rev-vdW-DF2 gives the band of the C-C stretch of CH bonded to two C and Hf (mixed with the bend of CH bonded to two C and Hf; 2 modes per cell) at the reacting site after the step O-H* + HfCp(NMe2)3 → O-Hf(C5H5)(NMe2)2* + HNMe2 on (101) surface of α-cristobalite SiO₂ with 4.9 Q³ silanols/nm² (in-plane cell area of 1.6 nm²) (remark: the product may have lower forms) an average length of the stretching bonds of 1.421 Å.